Calculated properties

[r2SCAN] cubic Zr2C: bulk modulus = 133 GPa
[r2SCAN] VWRhIr (space group I-4m2): interband ε2 (3 eV) = 28, interband ε2 (5 eV) = 12
[r2SCAN] Mg5Ga6 (space group P63/mcm): plasma frequency = 5.99 eV, rms Fermi velocity = 8.74 ×10⁵ m/s, resistivity times mean free path = 12.7 ×10⁻¹⁶ Ω m², lowest plasma frequency = 4.20 eV, highest plasma frequency = 8.50 eV, resistivity times mean free path along best axis = 6.69 ×10⁻¹⁶ Ω m²
[r2SCAN+rVV10] CaIn2SnBi2 (space group Pmc21): electrons per atom (filled shells, In 5s) = 1.5, band centre from the Fermi level (filled shells, In 5s) = -4.70 eV, electrons per atom (filled shells, In 5p) = 1.6, electrons per atom (filled shells, Sn 5s) = 1.7, band centre from the Fermi level (filled shells, Sn 5s) = -7.29 eV, electrons per atom (filled shells, Sn 5p) = 2.9
[r2SCAN] MgIrAs (space group P-62m): interband ε2 (0.5 eV) = 5.7, interband ε2 (0.75 eV) = 8.2, interband ε2 (1 eV) = 11, interband ε2 (1.25 eV) = 13, interband ε2 (1.5 eV) = 15, interband ε2 (2 eV) = 14
[r2SCAN] Tl2Cr2SnS6 (space group P-31m): distance to the next valence band of its spin = 0.07 eV
[r2SCAN] Mn3NiIr4 (space group Pmmm): states at the Fermi level = 0.58 per eV per atom
[r2SCAN] Sc2Rh3Ga2 (space group C2/m): mean Bader charge (Sc) = 1.60 e, mean Bader charge (Rh) = -1.16 e, mean Bader charge (Ga) = 0.14 e
[HSE06] LiVF4 (space group P2/c): sizes of the largest moments within atomic spheres (V) = 1.50 μB
[r2SCAN] Pd2PtSn4 (space group C2/m): absorption of a small sphere in water (400 to 700 nm) = 16 μm²/μm³, absorption of a small sphere in water (700 to 1350 nm) = 3.8 μm²/μm³
[r2SCAN] PtGa (space group P213): volume = 15 Å³ per atom
[r2SCAN+rVV10] GeSe (space group R-3m): colour CIELAB (L*) = 71, colour CIELAB (a*) = 1, colour CIELAB (b*) = 2, colour CIELAB (C*) = 2
[r2SCAN] YMg5Pt2 (space group Immm): mean Bader charge (Y) = 1.75 e, mean Bader charge (Mg) = 1.26 e, mean Bader charge (Pt) = -4.03 e
[r2SCAN+rVV10] Ca3MgTe4 (space group Cmmm): shear modulus = 27.6 GPa, Young's modulus = 68.5 GPa, Poisson ratio = 0.24, density = 4.46 g/cm³, hydrostatic bulk modulus = 43.8 GPa, universal anisotropy index = 0.29
[r2SCAN shifted to the HSE06 gap] La2CuSbS5 (space group Ima2): refractive index at long wavelengths = 2.99, electronic permittivity = 8.94, refractive index at 589 nm = 3.37, birefringence at long wavelengths = 0.122, birefringence at 589 nm = 0.194, onset of direct absorption at 1 per μm = 2.51 eV
[r2SCAN] Sc6RuIn2 (space group P-62m): resistivity times mean free path along worst axis = 41.2 ×10⁻¹⁶ Ω m², spin polarisation of current = 1 %
[HSE06] Rb2GeOSeS (space group C2/m): computed band gap = 3.5 eV
[r2SCAN+rVV10] C26H36N2O10Zn (space group C2): electron mass (along b) = 6.3 m_e, electron mass (normal to the bc plane) = 19 m_e, electron mass (along c) = 50 m_e
[r2SCAN] Hf3CP2 (space group P-3m1): absorption of a small sphere in water (400 to 700 nm) = 16 μm²/μm³, absorption of a small sphere in water (700 to 1350 nm) = 9.6 μm²/μm³
[r2SCAN] LaSc5Ru6 (space group Immm): nearest neighbours (Sc–Ru) = 2.70 Å, nearest neighbours (La–Ru) = 2.81 Å
[r2SCAN] La5Mg4Cu (space group P4/mmm): nearest neighbours (La–Cu) = 3.18 Å, nearest neighbours (La–Mg) = 3.42 Å
[r2SCAN] MgIr3B (space group P-62m): interband ε2 (0.5 eV) = 63, interband ε2 (0.75 eV) = 46, interband ε2 (1 eV) = 44, interband ε2 (1.25 eV) = 37, interband ε2 (1.5 eV) = 29, interband ε2 (2 eV) = 25
[r2SCAN+rVV10] C12H24Cl2CuMn2N4O8 (space group P-1): mean Bader charge (N) = -1.15 e, mean Bader charge (H) = 0.18 e, mean Bader charge (Cu) = 1.05 e, mean Bader charge (Mn) = 1.49 e, mean Bader charge (C) = 0.68 e, mean Bader charge (O) = -1.29 e
[r2SCAN] EuNi12B6 (space group R-3m): colour CIELAB (L*) = 79, colour CIELAB (a*) = 0.00, colour CIELAB (b*) = 7, colour CIELAB (C*) = 7